Crystal	Space group	Case	Method	Remark	Result
the reaction CH3C(CH2)OH* → CH3C(CH)OH* + H* on Si-terminated MnP-type RhSi(011) (axes b < a < c)	-	-	optB88-vdW//rev-vdW-DF2	the same calculation in rev-vdW-DF2 missed its lab check	reaction barrier measured from the adsorbed reactant 0.72 eV; apparent activation barrier, referenced to the gas-phase reactant -0.39 eV
α-cristobalite SiO2(101) with 4.9 single silanols per nm²	-	Cl atom (in C2H5Cl2HfO2; bonded to Hf; one of 2 alike) of the adsorbed product of the step O-HfCl3* + glycol → O-HfCl2(OCH2CH2OH)* + HCl (earlier: HfCl4 binds at O-H and loses Cl as HCl), coverage 0.61 per nm²	r2SCAN ΔSCF on r2SCAN+rVV10 geometries	its lab check passed, but had no case like this; the product may have lower forms	Cl 2p3/2 XPS peak position on a binding-energy scale zeroed at the adsorbate-free surface's vacuum level and calibrated with one measured line 204.61 eV
sp²-hybridized amorphous BN	-	reaction B-N + HF → B-F + H-N of one molecule with one B-N bond, one bond selected for low E<sub>TS</sub>, r = 1.46 Å, CN(attacked B) = 3 N, CN(leaving N) = 3 B, θ(B–N–B) = 95° and 139° relative to the bond	r2SCAN+rVV10	barely checked against measurements; the glass is a bond-switching model; probably about 0.2 eV too low, to judge by coupled cluster on molecules; the highest of 2 saddles	E<sub>TS</sub> (vs. free gas + empty glass) -0.64 eV
zinc blende GaN doped with 16.7% In on the cation sites	-	cell and ions relaxed to zero stress, single Ga<sub>40</sub>In<sub>8</sub>N<sub>48</sub> SQS cell	GGA-PBEsol	not checked against measurements	unit-cell dimension a 4.578 Å
the reaction CH3C(CH)O* → CH3CO* + CH* on Ru(0001)	-	-	harmonic transition-state theory on rev-vdW-DF2	this method missed its lab check on barriers	log10 of the forward rate coefficient in s⁻¹ at 200 °C 8.1; log10 of the forward rate coefficient in s⁻¹ at 300 °C 8.8; log10 of the forward rate coefficient in s⁻¹ at 400 °C 9.3; log10 of the reverse reaction rate per site in s⁻¹ at unit coverages and 300 °C 5.7
pair of neutral Na and Zr atoms in vacuum	-	energies in the center-of-mass system, classical scattering by the repulsive branch of the lowest state identified	scalar-relativistic MP2	not checked against measurements; less sure, as one determinant describes the pair poorly	diffusion cross-section Q⁽¹⁾ at E = 100 eV 3.46 Å²; diffusion cross-section Q⁽¹⁾ at E = 300 eV 1.90 Å²; diffusion cross-section Q⁽¹⁾ at E = 1000 eV 0.945 Å²; diffusion cross-section Q⁽¹⁾ at E = 3000 eV 0.435 Å²
amorphous oxide of In and Ga in the atomic ratio 2:1	-	O vacancy (charge +1; the missing O was bonded to 4 In; nearest metals In at 2.1 Å, In at 2.2 Å, In at 2.4 Å, In at 2.5 Å and Ga at 3.4 Å)	HSE06 on r2SCAN geometries	not checked against measurements; a learned potential made the glass; it may ionize in a larger cell; this form is never the stable one in HSE06	rms EPR linewidth ΔB<sub>rms</sub> (whole pattern, In, Ga and H hyperfine structure) 190.4 mT; overall ESR hyperfine broadening from In, Ga and H nuclei (standard deviation σ, single dominant nucleus excluded) 97.5 mT; spin-density participation ratio normalised to a cell of about 180 atoms 0.098
amorphous HfSiO4	-	reaction Hf-O + NH3 → Hf-NH2 + H-O of one molecule with one Hf-O bond, at one 1.97 Å bond picked for a low transition state and for a low product, with the attacked Hf bonded to 6 O, and the leaving O to 2 Hf at an angle of 107° to the bond	rev-vdW-DF2 on r2SCAN+rVV10 geometries	barely checked against measurements; a learned potential made the glass; other bonds change too; probably about 0.2 eV too low, to judge by coupled cluster on molecules; the search is unsure in glasses with a metal; the attacked bond doesn't fully break	E<sub>TS</sub> (vs. free gas + empty glass) 0.28 eV
bare RuAl(110)	-	Ta atom (in C8H24N4Ta; bonded to 4 N, and to 2 Ru and 2 Al of the surface) of reacted Ta(NMe2)5 (split into C8H24N4Ta (on Al and Ru), C2H5N (on Al and Ru) and H (on Ru)), coverage 1.00 per nm²	PBEsol ΔSCF on r2SCAN+rVV10 geometries	its lab check passed, but had no case like this; its calibration, in a metal, may not carry over; other products may be lower; less sure for a transition metal in a compound	Ta 4f7/2 binding energy (referenced to the Fermi level, calibrated to one measured line) 23.63 eV
Pca2₁ HfO<sub>2</sub>	-	(111) film, biaxial strain ε = -1%, uniform switching, tetragonal pathway	LDA	not checked against measurements	ferroelectric switching barrier 77.5 meV per formula unit; P<sub>sp</sub> (half the switching charge along c) 58.8 μC/cm2
amorphous InGaZnO4 of low density (5.53 g/cm³)	-	O atom (bonded to 1 In, 1 Ga and 1 Zn at 1.83 to 2.10 Å), defect-free, quenched sample 6	r2SCAN with semicore states	such values missed their lab check; a learned potential made the glass	¹⁷O quadrupolar coupling constant C_Q 5.13 MHz
a-Ga<sub>2</sub>O<sub>3</sub>	-	O atom (neighbours Ga at 1.85 Å (which has 4 O), Ga at 1.97 Å (5 O), Ga at 1.99 Å (5 O); 1.47 Å from the defect) at an O vacancy (charge +1; the missing O was bonded to 3 Ga; nearest metals Ga at 1.7 Å, Ga at 2.1 Å, Ga at 2.4 Å, Ga at 3.2 Å and Ga at 3.4 Å)	HSE06 on r2SCAN geometries	not checked against measurements; a learned potential made the glass; this form is never the stable one in HSE06	Fermi contact coupling A<sub>iso</sub> of ¹⁷O -107 MHz; principal ¹⁷O hyperfine coupling constant of smallest magnitude -95.0 MHz; intermediate-magnitude ¹⁷O A-tensor principal component -95.0 MHz; principal value of A(¹⁷O) with the largest magnitude -133 MHz
clean Ir(111)	-	O atom (in C4MoO4; bonded to C; O-C 1.14 Å; one of 2 alike) of reacted Mo(CO)6 (split into C4MoO4 (on Ir) and 2 × CO (on Ir)), adsorbate coverage of 0.98 per nm²	r2SCAN on r2SCAN+rVV10 geometries	other products may be lower	Q<sub>Bader</sub> of O (ground state) -1.13 e; Bader charge on O in the core-hole state, including the charge of the hole -0.72 e; Bader electron gain ΔN of the adsorbate in response to core ionization (overestimates the transferred charge) 0.87; spread of the O 1s initial-state shifts across like atoms (highest minus lowest) 0.23 eV
gaseous GaMe3(NH3)	-	name: amminetrimethylgallium	CCSD(T)//ωB97X-D3(BJ)	not checked against measurements; the ion is at best metastable; a dipole-bound anion wouldn't show in this basis	adiabatic electron affinity (anion is a weakly bound complex of fragments) -0.62 eV
Si(100)-(2×1), with one Cl on each dimer atom	-	etch step Cl2(g) → Cl (on a further Si) + Cl (on a further Si), with the surface's Si-Si parted (the first reaction of Cl2 near the C-Si back bond of (*Si)2CCl2; once the site has reacted with 1 Cl2; C in place of the reacting Si atom), 1.18 nm² cell	r2SCAN+rVV10	includes the strain of a crowded layer	dipole change Δμ per cell along the outward surface normal (TS minus starting surface) -0.05 e Å; Hirshfeld charge at the saddle point on the C atom taking part in the reaction -0.10 e; out-of-plane dipole change per cell with the reaction products still adsorbed (relative to the surface before reaction, positive outwards) 0.01 e Å
gaseous SiPhCl	-	name: chloro(phenyl)silicon	ωB97M-V//ωB97X-D3(BJ)	not checked against measurements	IP_ad 8.25 eV
unsupported 3-cation-layer Hf<sub>0.5</sub>Zr<sub>0.5</sub>O<sub>2</sub> (201) slab cleaved from the antipolar Pbca phase	-	bare slab with cations ordered in alternating Hf and Zr planes, Miller indices for a 10.0 × 5.2 × 5.1 Å cell	r2SCAN+rVV10	not checked against measurements	energy of the parent bulk crystal relative to the bulk monoclinic (P21/c) phase 21.6 meV per cation
reaction of H<sub>2</sub>O with Si(OH)<sub>3</sub>(CH<sub>2</sub>OH) in water to give CH<sub>3</sub>OH and Si(OH)<sub>4</sub>	-	1 M undissociated species in pure water, implicit solvent only	r2SCAN-D4/SMD//B3LYP-D4	checked against only a few measurements	ΔG<sub>rxn</sub> at 25 °C -122.8 kJ mol⁻¹
HfO<sub>2</sub>:Al (12.5 cat%) in the monoclinic P21/c phase with compensating V_O on 3.12% of sites	-	epitaxially strained to the (111) plane of the polar phase at 0% biaxial strain, in its own lowest-energy orientation, single Hf<sub>28</sub>Al<sub>4</sub>O<sub>62</sub> SQS	HSE06 on r2SCAN+rVV10 geometries	not checked against measurements	calculated bandgap energy (counting any defect levels) 5.41 eV
amorphous In-Ga-Zn-O (In:Ga:Zn = 1:1:2)	-	O atom (bonded to 2 In, 1 Ga and 1 Zn; 2.86 Å from the defect) at an O vacancy (charge 0; the missing O was bonded to 1 Ga and 2 Zn; nearest metals Ga at 1.5 Å, Zn at 1.6 Å, Zn at 1.7 Å, Zn at 3.2 Å and Ga at 3.3 Å)	LAK on r2SCAN geometries	such values missed their lab check; a learned potential made the glass	¹⁷O quadrupolar coupling constant C_Q 3.49 MHz
CCO adsorbed on Rh(111) already carrying 7.9 O adatoms per square nanometre	-	supercell area of 1.01 nm²	rev-vdW-DF2	the layer rearranges into a higher form than its reference, and a lower one may exist; the search may have missed a lower arrangement of the layer	adsorbate net charge from Bader charge analysis -0.18 e; ΔWF on adsorption -0.34 eV; harmonic ν<sub>max</sub> of the adsorbate 2090 cm-1
Si_Hf at the 180° domain wall on (100) in polar orthorhombic Hf<sub>0.5</sub>Zr<sub>0.5</sub>O<sub>2</sub> (space group Pca2_1)	-	wall propagation with O ions staying in their original cation tetrahedra, tetragonal pattern conserved, in-register polar layers, layer-by-layer cation alternation along the c axis, defect in charge state 0 at (0, 0, 0) of the nonpolar parent phase's cell, 1 defect per 51 Å² of domain wall	HSE06 on r2SCAN+rVV10 geometries	not checked against measurements; the defect partly reverses its neighbours; the wall slides freely from some places; the fixed cell favours places midway through a step; depends on the cell's width	overall DW propagation barrier across the defect site (easier direction) 0.556 eV; overall DW propagation barrier across the defect site (harder direction) 0.564 eV
amorphous In-Ga-Zn-O (In:Ga:Zn = 2:1:3)	-	In atom (bonded to 5 O; 2.65 Å from the defect) at interstitial H (charge +1; as a hydroxyl; nearest metals Zn at 2.5 Å, In at 2.7 Å, In at 2.7 Å, In at 2.7 Å and Zn at 2.9 Å)	r²SCAN	such values missed their lab check, which had only other elements; a learned potential made the glass; includes a lasting rearrangement of the glass	¹¹⁵In quadrupole coupling C_Q (eQV_zz/h) 136 MHz; EFG asymmetry parameter η 0.40
Heusler MgNi<sub>2</sub>In	-	after r2SCAN structural relaxation	r²SCAN	-	ρ₀λ product (constant mean free path approximation) 7.57 ×10⁻¹⁶ Ω m²
clean Cu(111)	-	C atom (in C3H9GeO3; bonded to 3 H and O; one of 3 alike) of reacted Ge(OMe)4 (split into C3H9GeO3 (on Cu) and CH3O (on Cu)), adsorbate coverage of 1.14 per nm²	PBEsol ΔSCF on r2SCAN+rVV10 geometries	its lab check passed, but had no case like this; other products may be lower; the hole is probably overscreened in this small cell; a charge-transfer final state, so the main line may lie higher	C 1s binding energy (referenced to the Fermi level, calibrated to one measured line) 286.36 eV
tetragonal titanium oxide TiO<sub>2</sub>	P4<sub>2</sub>/mnm, no. 136	glide by [001] on the (010) slip plane, cut between adjacent atomic planes with a spacing of 0.90 Å	HSE06 on r2SCAN geometries	not checked against measurements; the crystal is soft or unstable, so it depends on the cell's height	unstable stacking fault energy γ<sub>usf</sub> with relaxation only normal to the slip plane 1841 mJ/m²
α-Al<sub>2</sub>O<sub>3</sub> (0001) (hydroxylated, bridging OH: 15.3 nm⁻²)	-	surface O atom (bonded to H and 2 Al, and to C of the adsorbate; donating 2 H bonds to O; level with the adsorbate-free surface's top heavy atom) beside intact adsorbed CH2, adsorbate coverage of 0.73 per nm²	r2SCAN+rVV10	at best metastable, as a reacted form is lower	internuclear distance of the oxygen-hydrogen bond 0.99 Å; minimum bond distance r<sub>min</sub>(O–Al) 1.90 Å; longest O–Al bond length 2.12 Å; length of the O-C bond to the adsorbed species 1.56 Å; shortest donated H-bond distance d(H···O) 1.98 Å
β-Si3N4	P63/m	Os on Si's site, net spin 1 μB at charge +1 and 0 μB at charge 0	r²SCAN	such barriers missed their lab check, and real ones can be far lower	height of the crossing point above the initial-state minimum in the configuration coordinate diagram, hole capture at q = 0 0.09 eV; Marcus hole-capture barrier, q = 0 0.08 eV
SiO2 on the polar faces of GaN	-	Si atom (bonded to 3 O at 1.61 to 1.65 Å and 1 N at 1.74 Å; 2.2 Å from the defect's centre; 1.1 Å into the amorphous SiO2 from the interface at the N face (000-1) of GaN) at interstitial H (charge +1; 2.4 Å into the amorphous SiO2 from the interface at the N face (000-1) of GaN) in a stack	HSE06 ΔSCF	atoms' shifts narrowly missed their lab check; one small model of the interface; the frozen core made Si's shifts 12% too large in test molecules	Si 2p chemical shift from the average binding energy in the bulk-like region of the amorphous SiO<sub>2</sub> in the absence of the defect 0.64 eV
Gd-doped wurtzite AlN with Gd on 4.17% of cation sites	-	zero pressure, one Al<sub>46</sub>Gd<sub>2</sub>N<sub>48</sub> SQS, single-domain state	LDA	the same calculation in r2SCAN+rVV10 missed its lab check	piezoelectric strain constant d<sub>33</sub> 6.8 pm/V; piezoelectric strain constant d<sub>31</sub> -2.9 pm/V; piezoelectric strain constant d<sub>15</sub> -3.7 pm/V; d<sub>33</sub>,f of a substrate-clamped film along the c axis 4.90 pm/V
aqueous conversion of [Hf(CH4N2O)(OH)4(H2O)] (octahedral, singlet, ligand bound by 1 carbonyl O) to [Hf(CH4N2O)(OH)4(H2O)2] (pentagonal bipyramidal, singlet, ligand bound by 1 carbonyl O)	-	balanced by liquid water; ligand, in any protonation state: urea	ωB97M-V/SMD//B3LYP-D4 with no outer waters	not checked against measurements	standard Gibbs energy difference (products − reactants) at 25 °C 36.0 kJ mol⁻¹
clean Co(0001)	-	reaction Hf(NMe2)4 → C8H23HfN4* + H* (by C-H scission; Hf(NMe2)4 = tetrakis(dimethylamido)hafnium) at a full inhibitor layer of acetylacetone (enol) (bound by Hacac → C5H7O2* + ½ H2; 2.7 per nm²), 1.47 nm² supercell, gas pressure 10 Pa	transition-state theory on rev-vdW-DF2//r2SCAN+rVV10	not checked against measurements; from a constrained structure, not a true saddle; the inhibitors move aside, over an unknown barrier; with estimated vibrations	E<sub>a</sub>(from adsorbed state, 250 °C) in the Arrhenius rate law 1.70 eV; log10 of the surface reaction rate constant relative to the adsorbed state, k in s⁻¹, T = 250 °C -6.4; base-10 logarithm of the reactive sticking coefficient, 250 °C -20.7